Simulation summary

Calculations on CaAgAu (Pnma) with r2SCAN yield a plasma frequency of 4.24 eV, a rms Fermi velocity of 6.43 ×10⁵ m/s, a resistivity times mean free path of 18.9 ×10⁻¹⁶ Ω m², a lowest plasma frequency of 4.15 eV, a highest plasma frequency of 4.39 eV and a resistivity times mean free path along best axis of 18.5 ×10⁻¹⁶ Ω m².
With r2SCAN, we obtain for triclinic SnRuLa$_3$ (P$\bar{1}$, No. 2) a plasma frequency of 2.33 eV, a rms Fermi velocity of 2.86 ×10⁵ m/s, a resistivity times mean free path of 28.1 ×10⁻¹⁶ Ω m², a lowest plasma frequency of 1.93 eV, a highest plasma frequency of 2.68 eV and a resistivity times mean free path along best axis of 21.7 ×10⁻¹⁶ Ω m².
Calculations on orthorhombic Ni$_5$SrSi$_2$ (Immm, No. 71) with r2SCAN yield a plasma frequency of 3.71 eV, a rms Fermi velocity of 3.65 ×10⁵ m/s, a resistivity times mean free path of 14.4 ×10⁻¹⁶ Ω m², a lowest plasma frequency of 2.85 eV, a highest plasma frequency of 4.71 eV and a resistivity times mean free path along best axis of 9.82 ×10⁻¹⁶ Ω m².
Calculations on orthorhombic InCuSc (Pmma, No. 51) with r2SCAN yield a plasma frequency of 3.05 eV, a rms Fermi velocity of 4.64 ×10⁵ m/s, a resistivity times mean free path of 26.6 ×10⁻¹⁶ Ω m², a lowest plasma frequency of 1.22 eV, a highest plasma frequency of 4.97 eV and a resistivity times mean free path along best axis of 10.4 ×10⁻¹⁶ Ω m².